First-principles data

Compound & System & Theory & Remark & Potential energy change at 43.4 fs [eV] & Potential energy change at 75.1 fs [eV] & Potential energy change at 102.1 fs [eV] & Potential energy change at 129.1 fs [eV] & Potential energy change at 171.1 fs [eV] & Potential energy change at 631.6 fs [eV] \\
\hline
clean Si(100)-p(2×2) (buckled dimers) + 10.2 Cl/nm² & one impact of a neutral 35 eV Ar atom, incident along the normal, aimed at a point 0.1 Å from the highest Si atom, on a line that passes 1.85 Å from Cl 1.0 Å above the top and 0.10 Å from Si at the top, slab at 0 K, depths below the host's highest atom, negative above it & r2SCAN molecular dynamics & one trajectory, not a mean & 11.73 & 21.28 & 21.11 & 22.73 & 20.82 & 11.01 \\